{"compound": "ScSbSe3", "space_group": "P21/m", "method": "PET-OMAD-S+D3(BJ) (machine-learned potential)", "remark": "without LO-TO splitting", "highest optical phonon frequency at Γ [cm-1]": 269}
{"compound": "tetragonal Ba2LaO7Ti2", "space_group": "I4/mmm, tetragonal", "system": "neutral oxygen vacancy (site 3 of 3), periodic cell with 24 atoms", "method": "PBEsol+DMFT", "largest long-lived d-shell local moment in the paramagnetic state [μB]": 0.445, "maximum instantaneous local moment of a d shell [μB]": 1.385}
{"compound": "trigonal Al6Ge2Rh", "space_group": "P31m, trigonal", "system": "neutral aluminum vacancy (11-fold site), periodic cell with 54 atoms", "method": "OFR2", "average DOS within approximately ±0.4 eV of the Fermi level [states/eV per atom]": 0.232}
{"compound": "HfSSe", "system": "neutral selenium-on-hafnium antisite defect (next to 2 S and 4 Se) in a sheet, periodic cell with 36 atoms", "method": "HISS+SOC", "IP [eV]": 6.86}
{"compound": "monoclinic AsCd3I3", "space_group": "Pm, monoclinic", "system": "substitutional tin impurity at the arsenic site, 1 out of 4", "method": "r2SCAN+rVV10", "remark": "doubtful: it includes the strain energy of another functional's geometry", "ΔE_sub [eV]": 1.76}
{"compound": "cubic HfMgNi4", "space_group": "F-43m, cubic", "system": "neutral magnesium vacancy, 24-atom supercell, elemental reference states", "method": "DFT-HSE06", "remark": "doubtful: it includes the strain energy of another functional's geometry", "defect formation enthalpy ΔH_f [eV]": 1.67}
{"compound": "hexagonal pentatitanium trisilicide", "space_group": "P63/mcm, hexagonal", "system": "substitutional carbon impurity at the silicon site, 1 out of 12", "method": "MS-B86bl", "remark": "doubtful: it includes the strain energy of another functional's geometry", "ΔE_sub [eV]": 1.93}
{"compound": "tetragonal Mg2Rh", "space_group": "I4/mcm, tetragonal", "system": "substitutional lithium impurity at the magnesium site, 1 out of 16", "method": "optB88-vdW", "remark": "doubtful: it includes the strain energy of another functional's geometry", "ΔE_sub [eV]": 0.60}
{"compound": "tetragonal MgTe3Zn2", "space_group": "I-4m2, tetragonal", "system": "neutral fluorine in an interstitial position, 30-atom supercell, elemental reference states", "method": "r2SCAN+D3(BJ)-ATM", "defect formation enthalpy ΔH_f [eV]": -2.91}
{"compound": "orthorhombic Ca2GeSiSr2", "space_group": "Imma, orthorhombic", "method": "DFT-PBEsol", "aggregate shear-wave velocity V_S [km s⁻¹]": 2.488, "Debye temperature from elastic wave velocities [K]": 263.6}
{"compound": "Sr5Ca", "space_group": "Pmmn", "system": "Ti substituting for Ca, 1 in 4", "method": "DFT-r2SCAN", "remark": "doubtful: the moment doesn't fit the electron count, so bands are partly filled on this k-mesh", "calculated ε(lowest unoccupied) − ε(highest occupied) [eV]": 0.000}
{"compound": "hexagonal Al3Sc3Si2Zn", "space_group": "P-62m, hexagonal", "method": "HISS", "calculated E_gap [eV]": 0.00}
{"compound": "HfTiCu", "space_group": "P4/nmm", "method": "DFT-PBEsol", "average DOS within approximately ±0.2 eV of the Fermi level [states/eV per atom]": 0.588}
{"compound": "HfMoN2", "space_group": "P-6m2", "method": "DFT-PBEsol", "average DOS within approximately ±0.4 eV of the Fermi level [states/eV per atom]": 0.438}
{"compound": "NpPt3", "space_group": "P63/mmc", "method": "r2SCAN-L", "average DOS within approximately ±0.4 eV of the Fermi level [states/eV per atom]": 0.805, "spin polarisation near the Fermi level [%]": 77.11, "largest local magnetic moment (spin contribution) [μB]": 2.972}
{"compound": "trigonal BaLaP2Pd2(11-20)", "space_group": "P-3m1, trigonal", "system": "4.2 Å thin film", "method": "MACE-MPA-0 (machine-learned potential)", "surface energy per unit area [J m⁻²]": 1.02}
{"compound": "trigonal Bi2La3S(11-20)", "space_group": "P-3m1, trigonal", "system": "4.5 Å thin film", "method": "r2SCAN+SOC", "average DOS within approximately ±0.2 eV of the Fermi level [states/eV per atom]": 0.476}
{"compound": "tetragonal Co3Fe2Ni3", "space_group": "P-4m2, tetragonal", "system": "substitutional manganese impurity at the iron site (next to 8 Co and 4 Ni), 1 out of 8", "method": "PET-OMat-S (machine-learned potential)", "ΔE_sub [eV]": 0.13}
{"compound": "orthorhombic AlRu6Zr5", "space_group": "Immm, orthorhombic", "system": "neutral zirconium vacancy (site 1 of 3), 24-atom supercell, elemental reference states", "method": "DFT-PBEsol", "defect formation enthalpy ΔH_f [eV]": 4.84}
{"compound": "trigonal Cd3Cu6Ga2Mg", "space_group": "P3m1, trigonal", "method": "DFT-r2SCAN", "formation energy from the elements [eV per atom]": -0.12}
{"compound": "tetragonal lanthanum tantalate(101)", "space_group": "I41/a, tetragonal", "system": "14.6 Å thin film", "method": "DFT-HSE06", "remark": "doubtful: it includes the strain energy of another functional's geometry", "surface energy per unit area [J m⁻²]": 0.95}
{"compound": "tetragonal Mg4Rh5Zn", "space_group": "P4/mmm, tetragonal", "system": "neutral zinc vacancy, 40-atom supercell, elemental reference states", "method": "DFT-PBEsol", "defect formation enthalpy ΔH_f [eV]": 3.13}
{"compound": "rhombohedral AuMg4PtRh2", "space_group": "R-3m, rhombohedral", "system": "neutral platinum vacancy, periodic cell with 32 atoms", "method": "HSEsol", "average DOS within approximately ±0.4 eV of the Fermi level [states/eV per atom]": 0.195}
{"compound": "cubic BaPtSr", "space_group": "F-43m, cubic", "method": "SevenNet-l3i5+D3(BJ) (machine-learned potential)", "formation energy from the elements [eV per atom]": -0.60}